Simulation summary

* Nb_4 supported on non-terminated Si(100) with a p(2×2) buckled-dimer structure, lowest-lying isomer found, unreacted with the support: HSE06+D3(BJ)//r²SCAN+rVV10 (remark: the same calculation in r2SCAN+rVV10 missed its lab check; an atom lies within the surface; the intact adatom is only metastable; the flat form isn't level) binding energy per atom against isolated adatoms (positive if bound) 0.74 eV
* 6-atom tungsten cluster supported on bare β-Si3N4(0001), lowest-lying isomer found, unreacted with the support: PBEsol (remark: the same calculation in r2SCAN+rVV10 missed its lab check; the intact adatom is only metastable; rests on an intact structure that is metastable against reacting with the surface; the surface is metastable, as it has a lower form) binding energy per atom against isolated adatoms (positive if bound) -0.04 eV